Simulation summary

According to LDA, Hf2SiGeS2 (P-4m2) has an energy of mixing from HfSiS and HfGeS in the P4/nmm structure of 4.635 meV/atom.